First-principles data

Pd2InF8 in C2/m
functional: BEEF-vdW
DOS within ~0.4 eV of EF: 0.237 states/eV per atom